Q: What does r²SCAN give for KGdPdO3 (space group C2/m)?
A: The largest on-site spin moment is 6.747 μ_B.

Task: estimate the GGA-PBEsol result for Na2CrF4 (space group P2_1/c).
Answer: largest on-site spin moment 3.170 μ_B

Q: What does AM05 give for V substituting for Ti (site 1 of 2) in La2Ti2SiO9 (space group C2/m) (1 in 4)?
A: The largest on-site spin moment is 0.812 μ_B.

Q: What does GGA-PBEsol give for the (100) La2Mn2O3Se2 surface (space group I4/mmm) (4.0 Å film) (remark: not the ground state)?
A: The largest on-site spin moment is 4.102 μ_B.

Q: What does GGA-PBEsol give for a (11-20)-oriented slab of GdCuO2 (about 7 Å thick (on the ordered crystal's own axes), with Co for the outermost Gd)?
A: The largest on-site spin moment is 6.854 μ_B.

Task: estimate the r2SCAN+D3(BJ)-ATM result for Se replacing Al (site 1 of 2) in strontium dialuminate (space group C2/c) (1 in 8) (remark: doubtful: the result may have an error that comes from the set-up or the analysis).
Answer: largest on-site spin moment 0.223 μ_B

Task: estimate the r²SCAN result for hexagonal perovskite Ba3CaRu2O9 (remark: not the ground state).
Answer: largest on-site spin moment 1.119 μ_B

Task: estimate the HSE result for Re replacing Sn in orthorhombic tin monosulfide (space group Pnma) (1 in 16) (remark: doubtful).
Answer: largest on-site spin moment 0.699 μ_B

Task: estimate the GGA-PBEsol result for the (110) Ga2V2O7 surface (space group C2/m) (9.7 Å film).
Answer: largest on-site spin moment 1.114 μ_B

Q: What does HSE give for a neutral Pd vacancy (next to 1 Fe and 11 Pd) in FePd8 (space group I4/mmm) (27-atom cell)?
A: The largest on-site spin moment is 3.849 μ_B.

Task: estimate the r²SCAN result for the (010) FeBi2F8 surface (space group C2/m) (7.3 Å film).
Answer: largest on-site spin moment 3.518 μ_B

Task: estimate the HSE12s result for the (100) surface of MnAg3S4 (space group I-42m) (14.0 Å film).
Answer: largest on-site spin moment 3.700 μ_B